Simulation summary

When the band of the Hf-Cl stretch of Cl bonded to Hf (mixed with the torsion of OH bonded to Si; 2 modes per cell) at the reacting site after the step O-H* + HfCl4 → O-HfCl3* + HCl on amorphous SiO$_2$ with a surface OH density of 4.1 nm⁻² (slab model with a cell area of 1.5 nm²) is calculated with PBEsol (remark: not checked against measurements; one small patch, and a learned potential made the glass; the product may have lower forms; less sure, as it couples to atoms that were held; rough, from few k-points), the I$_{IR}$ per cell (in-plane, x + y) is 110 km/mol.
When the band of the antisymmetric N-H stretch of weakly hydrogen-bonded NH2 bonded to Hf and Si (one mode per cell) at the reacting site after the step N-H* + HfBr4 → N-HfBr3* + HBr on β-Si$_3$N$_4$(0001) covered with NH$_2$ (6.0 nm⁻²) and NH (6.0 nm⁻²) (slab model with a cell area of 1.5 nm²) is calculated with PBEsol (remark: not checked against measurements; the product may have lower forms), the IR intensity per cell with the field normal to the surface is 29 km/mol.
We ran rev-vdW-DF2 on the band of the Si-H stretch of SiH3 bonded to O (the 3rd highest in wavenumber of 3 such; one mode per cell) at the reacting site before the step O-H* + O-SiH3* → (O)2SiH2* + H2 (earlier: SiH3(NiPr2) binds at O-H and loses NiPr2 as HNiPr2) on amorphous InGaZnO4 with 6.9 OH per nm² (1.2 nm² cell) (remark: not checked against measurements; one small patch, and a learned potential made the glass) and found that its IR intensity per cell with the field normal to the surface is 1.2 km/mol.
We ran r2SCAN+rVV10 on the band of the symmetric Mo-O stretch of O bonded to two Al and Mo (mixed with the skeletal bend at Al bonded to six O; bend of OH bonded to two Al; one mode per cell) at the reacting site before the step O-H* + (O)2MoF4* → (O)3MoF3* + HF (earlier: MoF6 binds at O-H and loses F as HF, then the grafted group loses F as HF to another O-H) on hydroxylated (0001) surface of α-Al$_2$O$_3$ at a bridging OH coverage of 15.3 nm⁻² (slab model with a cell area of 1.4 nm²) (remark: not checked against measurements) and found that its IR intensity per cell with the field normal to the surface is 69 km/mol.
We ran r2SCAN+rVV10 on the band of the wag of SiH2 bonded to Cl and Ge (one mode per cell) at the reacting site after the step SiH3Cl(g) → SiH2Cl* + H* (at the two atoms of one dimer (bare Si and bare Ge)) on Si(001)-2×1 surface without adsorbates (slab model with a cell area of 2.4 nm²) (remark: not checked against measurements; the product may have lower forms) and found that its IR intensity per cell with the field normal to the surface is 62 km/mol.
When the band of the symmetric C-H stretch of CH3 bonded to Al (one mode per cell) at the reacting site after the step O-H* + AlMe3 → O-AlMe2* + CH4 on hydroxylated ($\bar{1}$11)-oriented monoclinic HfO$_2$ surface with 2.3 × 10¹⁴ terminal and 2.3 × 10¹⁴ bridging OH per cm² (slab model with a cell area of 1.3 nm²) is calculated with PBEsol (remark: not checked against measurements; the product may have lower forms), the IR intensity per cell with the field normal to the surface is 4.2 km/mol.
We ran rev-vdW-DF2 on the band of the bend of SH bonded to Ge (2 modes per cell) at the reacting site after the step S-H* + Hf(NMe2)4 → S-Hf(NMe2)3* + HNMe2 on SH/H-terminated Ge(100)-(2×1) (one of each per dimer, all SH on the same side of the dimer row) (slab model with a cell area of 1.3 nm²) (remark: not checked against measurements; the product may have lower forms) and found that its IR intensity per cell with the field normal to the surface is 0.0 km/mol.
We ran rev-vdW-DF2 on the band of the Mo-O stretch of O bonded to two Cu and Mo (one mode per cell) at the reacting site after the step MoO2Cl2 → MoO2Cl* + Cl* on pristine Cu(100) slab (slab model with a cell area of 1.0 nm²) (remark: not checked against measurements; the product may have lower forms) and found that its IR intensity per cell with the field normal to the surface is 0.2 km/mol.
When the band of the symmetric Ru-B stretch of B bonded to three Ru (one mode per cell) at the reacting site after the step BH3 → BH2* + H* on pristine Ru(0001) slab (slab model with a cell area of 1.0 nm²) is calculated with rev-vdW-DF2 (remark: not checked against measurements; the product may have lower forms), the IR intensity per cell with the field normal to the surface is 0.0 km/mol.
We ran rev-vdW-DF2 on the band of the up-and-down vibration of H bonded to three Mo (mixed with the in-plane vibration of H bonded to three Mo; one mode per cell) at the reacting site before the step Me* + H* → CH4 (earlier: CH4 dissociates at a bond to H) on bare Mo(110) (1.1 nm² cell) (remark: not checked against measurements) and found that its IR intensity per cell with the field normal to the surface is 0.3 km/mol.